rutile O<sub>2</sub>Sn [P4<sub>2</sub>/mnm, no. 136], complex formed by substitutional tantalum on the tin site and substitutional zinc on the tin site (Ta<sub>Sn</sub>–Zn<sub>Sn</sub>), charge +1, spin 1, about C1 symmetry, nucleus: Sn with 6 O at 2.02 to 2.21 Å, 3.69 Å from the atom with the most spin; DD-PBE0 on HSE06 geometries (remark: the isotropic part lacks core polarization); a<sub>iso</sub>(¹¹⁹Sn): 60.2 MHz; anisotropic ¹¹⁹Sn hyperfine coupling constant b (A∥ = a + 2b): 3.06 MHz